CdHg5Se2Te4 (Cm), at 2 GPa by PET-OMat-S+D3(BJ) (machine-learned potential) => mean atomic volume 31.7 A^3/atom
ZnNi2Sc3 (P4/mmm), ε_biax = -1.2% in the (100) plane by r2SCAN-L => mean atomic volume 16.4 A^3/atom